First-principles data

HSE06 ΔSCF on r2SCAN geometries gives a Ga atom (neighbours O at 1.89, 1.90, 2.00 and 2.13 Å; H at 1.64 Å; nearest metal Zn at 2.87 Å; 1.64 Å from the defect) at interstitial H (charge -1; as H on metal; nearest metals Ga at 1.6 Å, Zn at 1.8 Å, Zn at 2.5 Å, Ga at 2.6 Å and Zn at 2.7 Å) in amorphous InGaZnO4 (cooled at 3 K/ps) (remark: not checked against measurements; a learned potential made the glass; usually not the lowest form at this charge; without the cell's charged background, about 0.2 eV higher per unit of positive charge) a core-level Ga 2p binding-energy shift (relative to its element's mean in the defect-free film) of -0.19 eV.

r2SCAN ΔSCF gives Ga on Si's site next to Sb on Si's site in diamond cubic Si in Fd-3m (charge 0, atom: Ga with 3 Si at 2.36 Å and 1 Sb at 2.60 Å, part of the defect) (remark: such values missed their lab check, which had only other elements; one k-point can split like atoms by about 0.3 eV) a core-level Ga 2p binding-energy shift (relative to Ga on Si's site at charge -1) of 0.63 eV, an initial-state part of the Ga 2p shift (relative to Ga on Si's site at charge -1) of 0.60 eV and a final-state (screening) part of the Ga 2p shift (relative to Ga on Si's site at charge -1) of 0.03 eV.